Computed values

Hf<sub>3</sub>Ru<sub>4</sub>Sb (R-3m, #166) / DFT-r2SCAN / density of states at the Fermi level with spin-orbit coupling 0.48 per eV per atom
Ca<sub>2</sub>Pd<sub>2</sub>AgAu<sub>5</sub> (P4/mbm, #127) / DFT-r2SCAN / density of states at the Fermi level with spin-orbit coupling 0.26 per eV per atom
HfNb<sub>2</sub>P (Cmcm, #63) / DFT-r2SCAN / density of states at the Fermi level with spin-orbit coupling 0.40 per eV per atom / cohesive energy with SOC 6.38 eV atom⁻¹
SmAu2Al2 (P4/nmm) / DFT-r2SCAN / density of states at the Fermi level with spin-orbit coupling 0.42 per eV per atom